DFT results

Compound, System, Functional, Remark, "Closest N···Ti contact, N of the molecule to Ti of the surface [Å]", "Closest Zr···N contact, Zr of the molecule to N of the surface [Å]", Precursor Zr height above the top non-hydrogen atom of the undisturbed layer [Å], net charge of the adsorbed molecule by Bader charge analysis [e]
clean (100) surface of TiN, "tetrakis(dimethylamido)zirconium adsorbed on a full inhibitor layer of bis(dimethylamino)dimethylsilane (bound by SiMe2(NMe2)2 → SiC4H12N* + C2H6N*; 1.1 per nm²), less one molecule per cell,, simulation cell cross-section 1.78 nm²", r2SCAN+rVV10, its electronic state is in doubt, 2.28, 2.33, -0.5, -0.28